compound; space group; case; theory; remark; result
zinc-blende GaAs; F-43m; C on As's site next to Ga on As's site, charge 0, spin 1/2, about Cs symmetry, nucleus: C with 4 Ga at 1.98 to 2.07 Å, part of the defect, 4.34 Å from the atom with the most spin; DD-PBE0 on HSE06 geometries; probably depends on the cell's size; "carbon-13 contact hyperfine coupling -0.62 MHz; axial component b of the carbon-13 hyperfine tensor (A∥ = a + 2b) 0.19 MHz; net unpaired spin inside the atomic Voronoi polyhedron 0.000 electrons"
monoclinic ZrO2; P21/c; Ca on Zr's site next to Cl on O's site, charge 0, spin 1/2, on the O site with 3 Zr at a mean 2.09 Å, about C1 symmetry, nucleus: Zr with 7 O at 2.07 to 2.29 Å and 1 Cl at 2.87 Å, 2.13 Å from the atom with the most spin; DD-PBE0 on HSE06 geometries; "this charge is never the stable one; the isotropic part is numerically unsure by about 3 MHz; the isotropic part lacks core polarization"; isotropic ⁹¹Zr HFCC 7.03 MHz
a-InGaZnO (In:Ga:Zn = 5:1:6); -; "O atom (bonded to 1 In and 2 Zn; to 2 In and 2 Zn without the defect; 3.91 Å from the defect) at interstitial H (charge -1; as H on metal; nearest metals Zn at 1.7 Å, In at 1.9 Å, Zn at 2.2 Å, Zn at 3.3 Å and In at 3.5 Å)"; DFT (r2SCAN); "not checked against measurements; a learned potential made the glass; usually not the lowest form at this charge; without the cell's charged background, about 0.2 eV higher per unit of positive charge; with the core hole its sign may differ"; "initial-state ΔBE(O 1s) vs. the O mean in the defect-free film 0.10 eV; initial-state O 1s core-level shift (CLS) from the same atom's binding energy in the pristine structure -0.37 eV"
amorphous phase of SrTiO3; -; reaction Sr-O + H2 → Sr-H + H-O of one molecule with one Sr-O bond, one representative site: d(Sr–O) = 2.36 Å, attacked Sr neighbors 8 O, leaving O neighbors 1 Ti + 3 Sr, ∠Sr–O–X = 102°, 110°, 118° from this bond; r²SCAN on r²SCAN+rVV10 geometries; "not checked against measurements; a learned potential made the glass; the search is unsure in glasses with a metal"; pre-reactive complex energy relative to the separated reactants (free molecule and empty glass) 0.19 eV
AlN(0001) with 75 % F coverage relative to top-layer Al; -; reaction Al(OCH3)* + F* + Si(CH3)3(OCH3)(g) → Al(OCH3)2* + SiF(CH3)3(g) at a top Al atom (originally bonded to 3 N and 3 F), 1.33 nm² slab cell; r²SCAN+rVV10; "not checked against measurements; a state may be metastable; the polar slab has an unscreened field"; ΔE of ligand uptake -0.58 eV
reaction Hf(MeCp)* + H* → Hf* + MeCpH* on Si-terminated HfSi(210) (axes b < c < a); -; MeCpH: 1-methylcyclopentadiene; rev-vdW-DF2; this method puts whole depositions too far uphill; ΔEr (each adsorbed species calculated separately) 2.09 eV
amorphous Ga-Zn-O with Ga:Zn = 2:1; -; "Ga atom (bonded to 5 O; to 4 O without the defect; 3.62 Å from the defect) at an O vacancy (charge +2; the missing O was bonded to 2 Ga and 1 Zn; nearest metals Ga at 1.9 Å, Ga at 2.0 Å, Zn at 2.0 Å, Zn at 3.2 Å and Ga at 3.3 Å)"; DFT (r2SCAN); "not checked against measurements; a learned potential made the glass; includes a lasting rearrangement of the glass; without the cell's charged background, about 0.2 eV higher per unit of positive charge; with the core hole its sign may differ"; "initial-state ΔBE(Ga 1s) vs. the Ga mean in the defect-free film -0.08 eV; initial-state Ga 1s core-level shift (CLS) from the same atom's binding energy in the pristine structure 0.09 eV"
(0001)-oriented β-Si3N4 covered by NH2 and NH species at respective areal densities of 6.0 and 6.0 per nm²; -; etch step (*N)2(*NH)Si(OCH3) + H2O(g) → (*N)2(*NH)Si(OH) + CH3OH(g) (H2O replacing OCH3), A_cell = 1.50 nm²; r²SCAN+rVV10; -; "computed electronic gap of the starting thin slab model, counting surface states 3.76 eV; computed thin-slab bandgap (transition state, surface states included) 3.74 eV; computed gap between the highest occupied and lowest unoccupied levels of the thin slab, surface states included, after the step and loss of any gaseous product 3.91 eV"
ordered Mg0.5Zn0.5O; #26; point defect Cu_Zn, ordered alloy; DFT (r2SCAN); -; "nearest-neighbor Cu-O distance (charge state +1) 1.91 angstrom; Cu dopant offset from the lattice site at q = +1 0.07 angstrom; nearest-neighbor Cu-O distance (charge state 0) 1.92 angstrom; Cu dopant offset from the lattice site at q = 0 0.06 angstrom; nearest-neighbor Cu-O distance (charge state -1) 2.04 angstrom; Cu dopant offset from the lattice site at q = -1 0.10 angstrom"
a shorted capacitor of wurtzite AlN (0001) between Pt(111) electrodes; -; 8 cation planes thick, fcc Pt strained to fit the film, abrupt single-domain model, with 1 N removed and 1 O added for each outermost cation at its top interface, polarized toward the top interface; RPBE on r²SCAN+rVV10 geometries; "not checked against measurements; an electrode reconstructed"; out-of-plane electric field in the film (negative when opposite to the polarization) -13.6 MV/cm
hydroxylated hexagonal La2O3(0001), with 10.0 OH per nm²; -; "surface O atom (bonded to H and 3 La; 0.3 Å below the adsorbate-free surface's top heavy atom; one of 2 alike) beside reacted SiCl4 (split into Cl3Si (on O) and Cl (on La)), coverage 0.83 per nm²"; r²SCAN on r²SCAN+rVV10 geometries; "one of several forms of this termination; the surface is metastable, as it has a lower form; other products may be lower"; "net Bader charge of the oxygen atom in the ground state -1.36 e; spread of the O 1s initial-state shifts across like atoms (highest minus lowest) 0.20 eV"
pristine Mo(110); -; band of the torsion of CH3 bonded to three Mo (one mode per cell) at the reacting site after the step Pt(MeCp)Me3 → Pt(MeCp)Me2* + Me*, 1.1 nm² per periodic cell; DFT (PBEsol); "not checked against measurements; other bonds also changed, which the equation doesn't show; the product may have lower forms"; IIR per cell (E ⊥ surface) 0.0 km/mol
clean iridium (111) surface; -; ordered monolayer of the carboxylic acid C9H18O2 (R-COOH → RCOO* + ½ H2, R = octyl), packing density 4.49 molecules/nm², 2 per supercell; r²SCAN+rVV10 on rev-vdW-DF2 geometries; "this kind of calculation missed its lab check; such changes were mostly too negative"; work-function modification Δϕ due to the coating -2.18 eV
ordered Hf0.5Zr0.5O2; #7; La_Zr–H_i pair, polar orthorhombic phase, Hf and Zr in alternate (001) planes, charge 0, C1 symmetry, local vibrational mode: the 2nd highest of 2, a bend or wag of H across its bond to O; PBEsol at r²SCAN's lattice; -; harmonic wavenumber 907 cm⁻¹
the reaction CH3CH(CH3)OH* → CH3CH(CH2)OH* + H* on Rh(111) precovered with 1.3 hfac per nm²; -; 1.57 nm² cell, hfac: hexafluoroacetylacetonate; optB88-vdW//rev-vdW-DF2; "the same calculation in rev-vdW-DF2 missed its lab check on clean surfaces' barriers; any barrier to entering the layer is left out"; energy of the activated complex relative to the reactant in the gas phase -0.79 eV
a Si vacancy near the interface of HfO2/SiO2 on Si0.5Ge0.5(001) strained to Si; -; 7.4 Å into the Si0.5Ge0.5 from interface 1, the upper (001) face of Si0.5Ge0.5 against SiO2, at a site bonded to 4 Si; hybrid DFT (HSE06); "one site in one model; the defect moves or rebonds away from this site; its rebonding leaves an atom further out short of a bond"; "net spin polarization N↑ − N↓ in charge state +1 1 μB; shortest Si-Si distance across the vacancy in charge state +1 2.35 angstrom; Hirshfeld spin on the main spin-bearing atom, Ge, q = +1 0.38 μB"
amorphous In-Ga-O with In:Ga = 2:1; -; "In atom (bonded to 5 O; 2.89 Å from the defect) at interstitial H (charge -1; as a hydroxyl; nearest metals In at 2.8 Å, In at 2.9 Å, Ga at 2.9 Å, In at 3.0 Å and In at 3.1 Å)"; LAK on r²SCAN geometries; "such values missed their lab check, which had only other elements; a learned potential made the glass; metals trap two of the electrons, and in HSE06 such forms are almost never as stable as charge +1; includes a lasting rearrangement of the glass"; C_Q(¹¹⁵In) -205 MHz
Co(acac)2 adsorbed on Al/Co-terminated CoAl(110); -; acac: acetylacetonate; detailed balance with unit sticking on optB88-vdW//rev-vdW-DF2; "the same calculation in rev-vdW-DF2 missed its lab check on binding energies; the program warned about an electronic state"; "log10 of the desorption rate constant in s⁻¹ at 200 °C -10.0; log10 of the desorption rate constant in s⁻¹ at 300 °C -4.2; log10 of the desorption rate constant in s⁻¹ at 400 °C -0.2"
a free-standing (101) film of 6 cation layers cut from tetragonal (P42/nmc) Hf0.5Zr0.5O2; -; indexed on a 3.6 × 3.6 × 5.2 Å cell, Hf and Zr in alternate planes, with 2 H2O taken up on each face, doped with 1 Ti for Hf per 45 Å² cell, dopants in the second cation layer at the face with the higher vacuum level before doping; r²SCAN+rVV10; "not checked against measurements; sensitive to the arrangement of H"; change in the vacuum-level step ΔE_vac due to doping (high-E_vac minus low-E_vac surface, labeled before doping) -0.03 eV
Mg-W co-doped m-Hf0.5Zr0.5O2 (P21/c), 6.25 cat% Mg and 6.25 cat% W; -; stress-free, Hf14Zr14Mg2W2O64 SQS supercell, one configuration; DFT (r2SCAN); not checked against measurements; "short lattice constant of the pseudocubic cell 5.118 angstrom; intermediate edge length of the pseudocubic cell 5.176 angstrom; largest pseudocubic lattice parameter 5.300 angstrom"
hexagonal BN; -; Be_B–V_N pair, at the measured lattice, charge -1, spin 1/2, about C2v symmetry, nucleus: N with 3 B at 1.44 to 1.45 Å, 3.35 Å from the atom with the most spin, mean of 4 alike; hybrid DFT (HSE06); -; "nitrogen-14 hyperfine interaction tensor eigenvalue closest to zero 1.50 MHz; ¹⁴N A-tensor eigenvalue of intermediate magnitude 1.52 MHz; largest-magnitude principal value of the ¹⁴N hyperfine tensor 2.83 MHz; core polarisation term of the ¹⁴N isotropic HFCC -0.32 MHz"
AlI3* → AlI2* + I* on Cl-precovered Al/Ir-terminated IrAl(110) (7.8 Cl/nm²); -; slab cell with a surface area of 1.02 nm²; harmonic transition-state theory on r²SCAN+rVV10//rev-vdW-DF2; "the same calculation in rev-vdW-DF2 missed its lab check on clean surfaces' barriers; the barrier may be too high, as the path starts above the reactants' lowest state; any barrier to entering the layer is left out; the saddle is mainly another motion than the bond's breaking; may be too fast, as any rise to the separated fragments isn't counted"; log₁₀ of the reaction probability per gas-surface collision at 300 °C, without blocking by the layer -1.2
amorphous phase of Al3O3N; -; one Ne atom, at one cell's bottleneck, in a ring of 6 Al, 3 N and 3 O atoms, centred 1.12 Å from the nearest atom of the undisturbed glass, closest contact Ne to Al 2.12 Å, at the transition state; r²SCAN+rVV10; "a learned potential made the glass; bonds of the glass change; the top is approximate, as no saddle converged"; "largest harmonic wavenumber of the guest species with the host immobilized 450 cm⁻¹; ω_harm of the guest (2nd highest mode, fixed host) 300 cm⁻¹"
B2Nb; #191; Ta diffusing by the vacancy mechanism, substituting for Nb, as a complex with a vacant Nb site; PBEsol on r²SCAN geometries; not checked against measurements; binding energy of the solute–vacancy pair (positive values mean binding) 0.06 eV